DFT results

Li6SbAs (Amm2) was studied in PBE0 (remark: doubtful: it includes the strain energy of another functional's geometry), where its energy of mixing from Li3Sb and Li3As in the P63/mmc structure equals 10.52 meV/atom.